First-principles data

With r2SCAN, we obtain for the lanthanum iron germanide LaFeGe (P4/nmm, No. 129) a Weiss constant θ of -0.89 K.
Calculations on Co₃GeN (Cmcm, No. 63) with r2SCAN yield a Weiss constant θ of -294 K.